Computed values

Formula  Space group  Case  Functional  Remark  Result  expt.
AuZnSb  P63mc  -  HSE06  -  DOS near EF (about ±0.2 eV) 0.287 states/eV per atom  -
ZnCrHf2  P4/mmm  -  r2SCAN  -  DOS near EF (about ±0.2 eV) 0.989 states/eV per atom; average vF 2.996 10⁵ m/s; Voigt–Reuss–Hill shear modulus 50.16 GPa; isotropic Young's modulus in the Voigt–Reuss–Hill (VRH) scheme 133.3 GPa; elastic stiffness c11 211.2 GPa; elastic stiffness c12 100.8 GPa  -
SnS (tin monosulfide)  Cmcm  using the ZnS cell parameters  r2SCAN+rVV10  -  DOS near EF (about ±0.2 eV) 0.378 states/eV per atom; average vF 5.572 10⁵ m/s  -
alpha-tungsten monoboride  -  +3% [100] uniaxial strain  PBEsol  -  DOS near EF (about ±0.2 eV) 0.303 states/eV per atom; strain energy per atom 11.31 meV atom⁻¹; uniaxial stress (tension positive) 11.76 GPa  -
V3PbC  Cmcm  at 16 GPa  OFR2  -  DOS near EF (about ±0.2 eV) 0.623 states/eV per atom  -
MgZrCo2  Fm-3m  +4.5% biaxial strain in the (110) plane, other dimensions held  r2SCAN  -  DOS near EF (about ±0.2 eV) 0.358 states/eV per atom; average vF 2.941 10⁵ m/s; avg. in-plane stress (+ = tension) 12.19 GPa  -
BaO4  C2/c  -  LAK  doubtful: the average over energy may be far from the value at the Fermi level itself, and can even change the other way  DOS near EF (about ±0.2 eV) 1.073 states/eV per atom  -
orthorhombic molybdenum monoboride  -  (100) biaxial strain, ε = -0.5%  rSCAN  -  DOS near EF (about ±0.2 eV) 0.430 states/eV per atom; average vF 5.922 10⁵ m/s  -
Ni4Os  Immm  -  r2SCAN  doubtful: the average over energy may be far from the value at the Fermi level itself, and can even change the other way  DOS near EF (about ±0.2 eV) 1.118 states/eV per atom  -
Al4NiPt2  R-3m  -  HSE06  -  DOS near EF (about ±0.2 eV) 0.313 states/eV per atom  -
ScNbMnFe  P42/mmc  +3% biaxial strain in the (001) plane  LDA (VWN)  -  DOS near EF (about ±0.2 eV) 1.077 states/eV per atom; electron spin polarization in an energy window around EF -22.97 %; maximum local spin moment 0.251 μ_B  -
Ti5N4  I4/m  -  TM  -  DOS near EF (about ±0.2 eV) 0.541 states/eV per atom  -
Bi3S4  R-3m  -  rVV10+SOC  -  DOS near EF (about ±0.2 eV) 0.374 states/eV per atom  -
LaPd3Ni2  P6/mmm  -  PBEsol  -  DOS near EF (about ±0.2 eV) 0.990 states/eV per atom; Voigt–Reuss–Hill shear modulus 61.30 GPa; isotropic Young's modulus in the Voigt–Reuss–Hill (VRH) scheme 162.2 GPa; elastic stiffness c11 223.5 GPa; elastic stiffness c12 115.6 GPa; elastic stiffness c13 110.7 GPa  -
In4CuPd5  P4/mmm  -  r2SCAN  -  DOS near EF (about ±0.2 eV) 0.351 states/eV per atom  -
PbMo3Nb3Ge  R3  +3% [0001] uniaxial strain, lateral dimensions fixed  HSEsol+SOC  -  DOS near EF (about ±0.2 eV) 0.348 states/eV per atom  -
CrRuFe2  P4/mmm  +2.4% uniaxial strain along [110]  BEEF-vdW  doubtful  DOS near EF (about ±0.2 eV) 1.205 states/eV per atom; average vF 3.046 10⁵ m/s; electron spin polarization in an energy window around EF -26.24 %; maximum local spin moment 2.224 μ_B; strain energy per atom 5.063 meV atom⁻¹; uniaxial stress (tension positive) 5.255 GPa  -
SnTa2Te6  C2/m  -  rMS-RPBEl  -  DOS near EF (about ±0.2 eV) 0.462 states/eV per atom  -
PtKF3  Pm-3m  -  PBEsol  -  DOS near EF (about ±0.2 eV) 0.255 states/eV per atom; Voigt–Reuss–Hill shear modulus 12.01 GPa; isotropic Young's modulus in the Voigt–Reuss–Hill (VRH) scheme 34.37 GPa; elastic stiffness c11 135.3 GPa; elastic stiffness c12 57.31 GPa; elastic stiffness c44 3.89 GPa  -
Cu2Rh  Cmcm  -  PBEsol  -  DOS near EF (about ±0.2 eV) 1.075 states/eV per atom; Voigt–Reuss–Hill shear modulus 61.27 GPa; isotropic Young's modulus in the Voigt–Reuss–Hill (VRH) scheme 166.8 GPa; VRH Poisson's ratio 0.361; longitudinal wave speed cL in a polycrystal 5.200 km s⁻¹; polycrystalline transverse sound velocity 2.426 km s⁻¹  -
FePt3  I4/mmm  +1.5% biaxial strain in the (001) plane, other dimensions held  PBEsol  -  DOS near EF (about ±0.2 eV) 1.110 states/eV per atom; average vF 2.684 10⁵ m/s; electron spin polarization in an energy window around EF -6.64 %; maximum local spin moment 3.132 μ_B; strain energy per atom 10.50 meV atom⁻¹; avg. in-plane stress (+ = tension) 7.615 GPa  unstrained FePt3 (Cu3Au type, Pm-3m): ordered moment = 3.3 μB (for Fe, atomically ordered, neutron diffraction)
Ga3Co4Cr  P4/mmm  pressure: 4 GPa  TASK  -  DOS near EF (about ±0.2 eV) 0.499 states/eV per atom; electron spin polarization in an energy window around EF 54.40 %; maximum local spin moment 2.138 μ_B  -
LaSc2Si4  Immm  -1.5% biaxial strain in the (001) plane  r2SCAN  -  DOS near EF (about ±0.2 eV) 0.406 states/eV per atom; strain energy per atom 6.502 meV atom⁻¹; avg. in-plane stress (+ = tension) -3.589 GPa  -
PbP  P-3m1  -  vdW-DF-cx  -  DOS near EF (about ±0.2 eV) 0.568 states/eV per atom; average vF 7.802 10⁵ m/s  -